First-principles data

When hexagonal YTlSe2 (P6_3/mmc) ((0001) biaxial strain, ε_∥ = +2%, ε_⊥ = 0) is calculated with PET-OMat-S (machine-learned potential), the strain energy is 6.404 meV/atom and the ⟨σ_∥⟩ (tension positive) is 1.679 GPa.
When Sc2C (Pnnm) is calculated with optB86b-vdW, the average volume per atom is 16.7 Å³/atom.
When Sc2Si3 (Imm2) (on the lattice of Y2Si3) is calculated with HSE06, the density of states N(E) averaged over approximately E_F ± 0.2 eV is 0.317 states/eV per atom.
When chalcopyrite zinc tin phosphide is calculated with HSE06, the theoretical minimum direct band gap is 1.721 eV. Measurements on it find a band gap of 1.45 eV (chalcopyrite, 300 K, direct, undoped).
When BaPtZn2Sn (I4mm) is calculated with HSEsol, the average volume per atom is 22.7 Å³/atom.
When trigonal Sn2GeSi5 (P3m1) (ε_biax = +0.8% in the (0001) plane) is calculated with PET-OMat-S (machine-learned potential), the average volume per atom is 24.7 Å³/atom.
When 3R-molybdenum disulphide (at 1 GPa) is calculated with rev-vdW-DF2, the theoretical minimum direct band gap is 1.758 eV.
We ran PBEsol on MoPdGeSi (Pmn21) (remark: without LO-TO splitting) and found that its highest phonon wavenumber at q = 0 (without LO–TO splitting) is 390 cm-1.